Simulation summary

crystal, space group, system, method, remark, "relaxation energy (charge +2, from the geometry of charge +1) [eV]", "Huang Rhys factor (charge +2, from the geometry of charge +1)", "effective phonon energy (charge +2, along the +2/+1 configuration coordinate) [meV]", "relaxation energy (charge +1, from the geometry of charge +2) [eV]", "Huang Rhys factor (charge +1, from the geometry of charge +2)", "effective phonon energy (charge +1, along the +2/+1 configuration coordinate) [meV]"
HZO (HfZrO4), Pc, "(Si(Hf)–V(O)) defect complex, O site, CN = 2 Hf + 1 Zr, ⟨d⟩ = 2.11 Å, M = 0 μB (q = +2) and 1 μB (q = +1)", DFT-HSE06, one charge is never the lowest (negative U); such values missed their lab check, 1.25, 43, 25, 1.16, 38, 26
4H-silicon carbide, -, "(Si(C)–F(i)) defect complex, quasi-cubic (k) C site, total magnetic moment 1 μB for q = +2 and 0 μB for q = +1, metastable configuration for q = +1", DFT-r2SCAN, one charge is never the lowest (negative U); one charge would lose its carrier to a band; such values missed their lab check, 0.42, 11, 33, 0.75, 16, 45